r2SCAN run on tetragonal AgAl₅ [P4/mmm] finished: lattice parameter a = 2.871 Å, c-axis length = 11.78 Å